At the r2SCAN+rVV10 level, the (100) surface plane of PbNbO3F (space group P21/c) shows a surface energy per unit area of 0.39 J m⁻².
According to r2SCAN meta-GGA, K2NiF4-type Ba2RuO4 (remark: the magnetic order is undecided) has a largest atomic magnetic moment of 1.14 μB, a μ0M of 0.22 T, a modulus of the electron spin polarization P(EF) of 92 % and a min(E_non-FM) − EFM of 2 meV per magnetic atom.
According to the study of a defect (r2SCAN, against HSE06's band edges), the point defect H_i in Cs2GaAlTi2O8 (space group P21) has a defect formation energy (DFE) with EF at the center of the band gap, under defect-favoring growth conditions of 0.74 eV.
At the r2SCAN meta-GGA level, Cu28Be3Ge5 (space group Cm) shows a D_calc of 8.56 g/cc, an energy relative to competing phases of 41 meV atom⁻¹, a cohesion energy of 3.86 eV/atom and a DOS(EF) of 0.29 per eV per atom.
At the r2SCAN meta-GGA level, the (111) surface plane of BaSr2GeO5 (space group I4/mcm) shows a surface energy per unit area of 1.03 J m⁻².
According to r2SCAN with the RPA's correction, a neutral O vacancy in Cu2AsO4 (space group I41/amd) has a RPA-corrected oxygen vacancy formation energy of 2.15 eV.
According to r2SCAN+rVV10, the (111) surface of Sc2HfGe7Te12 (space group C2/m) has a surface energy per unit area of 0.44 J m⁻².
According to r2SCAN meta-GGA, Li8Sr8Mg2Ga8Al13SiN31 (space group P1) has a mean atomic volume of 12.0 Å3/atom.
At the r2SCAN meta-GGA level, WGaSn (space group P4/nmm) shows a bulk modulus K of 152 GPa.
At the r2SCAN meta-GGA level, Na2Ir2O7 (space group I41md) shows a mean atomic volume of 11.8 Å3/atom.
At the HSE06 hybrid DFT level, RbLiBa2Th4CO3F12 (space group Cmmm) shows a ν of the strongest IR band at the HSE06 level of 353 cm-1, a HSE06 integrated intensity of the strongest infrared band of 1812 km/mol per formula unit, a summed intensity of all IR-active modes per unit volume with the HSE06 hybrid functional of 33.60 km/mol per Å³, a strongest IR line intensity normalized to the sum of all IR intensities, calculated with HSE06 of 15 % and a highest Γ-point phonon frequency without LO–TO splitting (HSE06) of 696 cm-1.
According to r2SCAN+rVV10, ordered BaTe0.5Se0.5 (space group R-3m) has a net magnetic moment μ of 0.00 μB per atom.
According to HSE06 hybrid DFT, GeSbSe2Br (space group R-3m) has a calculated direct gap Eg^dir of 0.94 eV.
At the r2SCAN meta-GGA level, the (0001) surface plane of Co2NiSn3 (space group P6/mmm) shows a surface energy per unit area of 0.94 J m⁻².
At the r2SCAN+rVV10 level, the (0001) surface plane of Cs6SnO (space group R3m) shows a surface energy per unit area of 0.15 J m⁻².
According to r2SCAN meta-GGA, Ca3MoO6 (space group R3) (remark: without LO-TO splitting) has a highest-frequency Γ mode without LO–TO splitting of 774 cm-1.
At the r2SCAN meta-GGA level, the (01-18) surface plane of Zr2TiVN4 (space group R-3m) shows a surface energy per unit area of 1.51 J m⁻².
At the r2SCAN meta-GGA level, SmZr2N3 (space group P-3m1) shows a bulk modulus K of 225 GPa.
At the r2SCAN meta-GGA level, Ta2WCo2Au2 (space group I4/mmm) shows a mean atomic volume of 15.4 Å3/atom.
According to r2SCAN meta-GGA, CaTi3O7 (space group Pnma) has a net magnetic moment μ of 0.00 μB per atom.
At the r2SCAN meta-GGA level, CaLu2O4 (space group Cmcm) shows a bulk modulus K of 143 GPa.
At the r2SCAN meta-GGA level, Zr8Ga3Ge11BiTe (space group Amm2) shows a D_calc of 7.52 g/cc and a DOS(EF) of 0.264 per eV per atom.
At the optB86b-vdW level, Ga8Te3S5 (space group R3m) shows a net magnetic moment μ of 0.00 μB per atom.
According to r2SCAN meta-GGA, Mo3Si4 (space group I4/mmm) has a current spin polarization P (majority minus minority) of 0.00 %, a smallest principal plasma frequency of 2.33 eV, an ωp (maximum over directions) of 2.37 eV, a resistivity–MFP product of 34.5 10⁻¹⁶ Ω m², a resistivity–mean free path product along the most favorable axis of 34.2 10⁻¹⁶ Ω m² and a resistivity scaling figure of merit ρ0 × λ (worst axis) of 35.3 10⁻¹⁶ Ω m².